* CuInSeS (0 1 1) surface [I212121], Cu termination above S, from the bulk band edges: DFT (r2SCAN) electron affinity 4.99 eV
* BaSr3Co4O12 [P1], (011) surface, ending in 2 Sr over 2 O, from the bulk band edges: r2SCAN+U electron affinity 3.16 eV